DFT results

compound; symmetry; method; result
Y2TaNbO8; C2; HSE06; average distance between Y and its 8 nearest neighbours 2.358 Å
YScAl2O6; Pmn21; HSE06; average distance between Y and its 8 nearest neighbours 2.372 Å
La3Y2Sc4Ga6; F222; r2SCAN; average distance between Y and its 8 nearest neighbours 3.077 Å
LaYLu2O6; Pmn21; PBEsol; average distance between Y and its 8 nearest neighbours 2.537 Å
SrYLuF8; C2; HSE06; "average distance between Y and its 8 nearest neighbours 2.263 Å; average distance between Lu and its 8 nearest neighbours 2.247 Å"